DFT results

With revPBE+D3(BJ), we obtain for Sn4S3SeTe4 (P3m1) (remark: doubtful: the average over energy may be far from the value at the Fermi level itself, and can even change the other way) a N(E) within ~0.4 eV of E$_F$ of 0.392 states/eV per atom.